Calculated properties

Within r2SCAN-L, Hf₃Cu₄SiGe (No. 174) is found to have a computed energy gap of 0.0 eV. the beta-Sr₂GeN₂(110) surface (d_slab = 7.3 Å) was studied in DFT-HSE06, where its E_vac − E_CBM equals 1.7 eV. Within DFT-r2SCAN, the (10-11) surface of D019 WIr3 (P63/mmc) (9.7 Å film) (remark: doubtful) is found to have a D(E) averaged from about 0.2 eV below to about 0.2 eV above EF of 0.760 states/eV per atom. Within r2SCAN+SOC, the (100) surface of YTaGe (P4/nmm) (10.0 Å film) is found to have a surface energy per unit area of 1.9 J m-2. Within SCAN+rVV10, MgV₂Cl₆ (No. 12) (remark: not the ground state) is found to have a maximum local spin moment of 2.654 Bohr magnetons. Fr₂RbSb (No. 194) was studied in DFT-PBEsol, where its lowest zone-centre optic mode frequency (negative when imaginary) equals 26.01 cm^-1. A sheet of Sb2SSe2 (R3m) (3 layers) was studied in HSE06+D3, where its cleavage energy equals 0.3 J m-2. the Ca₅Pd₄Au(101) surface (No. 123) (d_slab = 13.7 Å) was studied in DFT-r2SCAN, where its D(E) averaged from about 0.2 eV below to about 0.2 eV above EF equals 0.439 states/eV per atom. Within mBJ, calcite-type InBO3 (R-3c) is found to have an effective mass of electrons of 0.49 m₀. Within DFT-HSE06, Sr2Ta2O7 (C2/m) is found to have a unit-cell edge length a of 6.790 angstrom, a b lattice parameter of 10.35 angstrom and a c of 5.701 angstrom. Zr₃Ni₄As₂Sb₂ (No. 121) was studied in mBJ, where its computed energy gap equals 0.5 eV. A substitutional W impurity at the Cr site in chromium nitride (CrN) (No. 87) (1 out of 12) was studied in HSE12 (remark: doubtful: the cell isn't fully relaxed), where its D(E) averaged from about 0.4 eV below to about 0.4 eV above EF equals 0.217 states/eV per atom.